Simulation summary

Q: What does HSEsol give for MgZnTe2 (R3m)?
A: The theoretical smallest direct gap is 2.38 eV, the volumetric mass density is 4.70 g/cm3 and the signed distance to the hull of all other phases (positive above) is 17 meV per atom.

Task: estimate the hybrid DFT (HSE06) result for F3 Rb1 Tl1 (Fm-3m).
Answer: theoretical smallest direct gap 3.59 eV